Computed values

| crystal | space group | theory | result |
|---|---|---|---|
| InAl3BAs5 | No. 160 | GGA-PBEsol | isotropic shear modulus μ (Hill approximation) 36.36 GPa; polycrystalline Young's modulus (Hill) 93.53 GPa; c11 118.6 GPa; c12 49.08 GPa; c13 41.16 GPa; c33 159.4 GPa |
| Cs4Pd2TeSe3 | Pm | MACE-MPA-0 (machine-learned potential) | isotropic shear modulus μ (Hill approximation) 10.43 GPa; polycrystalline Young's modulus (Hill) 27.38 GPa; frequency of the highest optical mode at Γ in the computed cell 196.1 1/cm; Poisson's ratio νH in the Hill approximation 0.313; polycrystalline P-wave velocity 2.709 km s⁻¹; S-wave velocity of the polycrystalline material 1.414 km s⁻¹ |
| Mg6ZnIn2 | P-62m | PET-OMat-S (machine-learned potential) | isotropic shear modulus μ (Hill approximation) 21.10 GPa; polycrystalline Young's modulus (Hill) 54.46 GPa; c11 80.89 GPa; c12 32.42 GPa; c13 23.95 GPa; c33 70.08 GPa |
| Rb8Na4BiAs3 | Imm2 | GGA-PBEsol | isotropic shear modulus μ (Hill approximation) 8.16 GPa; polycrystalline Young's modulus (Hill) 20.47 GPa; frequency of the highest optical mode at Γ in the computed cell 158.6 1/cm; mixing energy relative to Rb2NaBi and Rb2NaAs in the P63/mmc structure 7.070 meV/atom; Poisson's ratio νH in the Hill approximation 0.254; polycrystalline P-wave velocity 2.696 km s⁻¹ |
| Tl4Ga4S6TeSe | No. 8 | PET-OMAD-S (machine-learned potential) | isotropic shear modulus μ (Hill approximation) 17.56 GPa; polycrystalline Young's modulus (Hill) 44.29 GPa; frequency of the highest optical mode at Γ in the computed cell 328.1 1/cm; mixing energy relative to Tl2Ga2S3Te and Tl2Ga2S3Se in the Pm structure 3.646 meV/atom; Poisson's ratio νH in the Hill approximation 0.261; polycrystalline P-wave velocity 2.880 km s⁻¹ |
| Co2PtNi8 | C2/m | SevenNet-l3i5 (machine-learned potential) | isotropic shear modulus μ (Hill approximation) 87.83 GPa; polycrystalline Young's modulus (Hill) 233.5 GPa; Poisson's ratio νH in the Hill approximation 0.329; polycrystalline P-wave velocity 5.730 km s⁻¹; S-wave velocity of the polycrystalline material 2.893 km s⁻¹; Debye temperature from elastic wave velocities 430.9 K |
| MgHg2STeSe | No. 1 | PET-OMat-S+D3(BJ) (machine-learned potential) | isotropic shear modulus μ (Hill approximation) 13.11 GPa; polycrystalline Young's modulus (Hill) 35.93 GPa; mixing energy relative to MgHg2STe2 and MgHg2SSe2 in the Cm structure -10.05 meV/atom; Poisson's ratio νH in the Hill approximation 0.371; polycrystalline P-wave velocity 3.159 km s⁻¹; S-wave velocity of the polycrystalline material 1.432 km s⁻¹ |
| CaNiSiGe2 | No. 107 | MACE-MPA-0 (machine-learned potential) | isotropic shear modulus μ (Hill approximation) 33.05 GPa; polycrystalline Young's modulus (Hill) 87.04 GPa; c11 112.6 GPa; c12 51.81 GPa; c13 61.78 GPa; c33 145.8 GPa |
| CsRbKCdF5 | Imm2 | SevenNet-l3i5 (machine-learned potential) | isotropic shear modulus μ (Hill approximation) 13.29 GPa; polycrystalline Young's modulus (Hill) 34.80 GPa; frequency of the highest optical mode at Γ in the computed cell 394.7 1/cm; mixing energy relative to CsK2CdF5 and CsRb2CdF5 in the Immm structure 2.295 meV/atom; Poisson's ratio νH in the Hill approximation 0.309; polycrystalline P-wave velocity 3.462 km s⁻¹ |
| intermetallic Zr3TiCu2Au6 | No. 107 | PET-OMat-S (machine-learned potential) | isotropic shear modulus μ (Hill approximation) 39.66 GPa; polycrystalline Young's modulus (Hill) 108.5 GPa; frequency of the highest optical mode at Γ in the computed cell 204.7 1/cm; mixing energy relative to Zr2CuAu3 and Ti2CuAu3 in the P4mm structure 9.876 meV/atom; Poisson's ratio νH in the Hill approximation 0.368; polycrystalline P-wave velocity 3.876 km s⁻¹ |
| Hg3Zn3SeS3Te2 | No. 8 | Stillinger-Weber (force field) | isotropic shear modulus μ (Hill approximation) 25.70 GPa; polycrystalline Young's modulus (Hill) 68.54 GPa; frequency of the highest optical mode at Γ in the computed cell 415.2 1/cm; mixing energy relative to Hg3Zn3Se4Te2 and Hg3Zn3S4Te2 in the Cm structure 0.232 meV/atom; Poisson's ratio νH in the Hill approximation 0.334; polycrystalline P-wave velocity 3.942 km s⁻¹ |
| Hf4Ti2PdSb | Pm | PET-OMat-S (machine-learned potential) | isotropic shear modulus μ (Hill approximation) 49.83 GPa; polycrystalline Young's modulus (Hill) 130.4 GPa; frequency of the highest optical mode at Γ in the computed cell 271.4 1/cm; mixing energy relative to Ti6PdSb and Hf6PdSb in the Pm-3 structure 17.69 meV/atom; Poisson's ratio νH in the Hill approximation 0.308; polycrystalline P-wave velocity 4.046 km s⁻¹ |
| Ti3Pt2NiSi3 (titanium platinum nickel silicide) | No. 44 | SevenNet-l3i5+D3(BJ) (machine-learned potential) | isotropic shear modulus μ (Hill approximation) 50.08 GPa; polycrystalline Young's modulus (Hill) 137.5 GPa; Poisson's ratio νH in the Hill approximation 0.373; polycrystalline P-wave velocity 5.564 km s⁻¹; S-wave velocity of the polycrystalline material 2.503 km s⁻¹; Debye temperature from elastic wave velocities 336.2 K |
| Cs2MnI6 (cesium manganese iodide) | No. 225 | PET-OMat-S (machine-learned potential) | isotropic shear modulus μ (Hill approximation) 2.93 GPa; polycrystalline Young's modulus (Hill) 7.56 GPa; c11 8.86 GPa; c12 4.62 GPa; c44 3.64 GPa; Poisson's ratio νH in the Hill approximation 0.291 |
| Ag2Al2STe3 | C2 | MACE-MPA-0 (machine-learned potential) | isotropic shear modulus μ (Hill approximation) 13.99 GPa; polycrystalline Young's modulus (Hill) 37.66 GPa; frequency of the highest optical mode at Γ in the computed cell 352.0 1/cm; Poisson's ratio νH in the Hill approximation 0.346; polycrystalline P-wave velocity 3.485 km s⁻¹; S-wave velocity of the polycrystalline material 1.693 km s⁻¹ |
| Cd2Hg3S2Se3 | No. 8 | PET-MAD-S 1.6 (machine-learned potential) | isotropic shear modulus μ (Hill approximation) 13.78 GPa; polycrystalline Young's modulus (Hill) 37.86 GPa; frequency of the highest optical mode at Γ in the computed cell 267.4 1/cm; mixing energy relative to Cd5S2Se3 and Hg5S2Se3 in the Cm structure 2.416 meV/atom; Poisson's ratio νH in the Hill approximation 0.374; polycrystalline P-wave velocity 3.195 km s⁻¹ |